Crystal, System, Functional, Remark, Change in the ideal tensile strength from the perfect crystal's (that being pulled the same way in its smallest cell) [%]
Σ11 (113)[1-10] symmetric tilt grain boundary in fluorite NiSi2, "loaded in tension along the interface normal at 0 K, lateral lattice parameters held fixed, 42-site bicrystal, 3.8 Å narrowest in-plane repeat, 12 Å between GBs", RPBE, "not checked against measurements; the boundary gave way in part first, so it may depend much on the loading steps", -22.8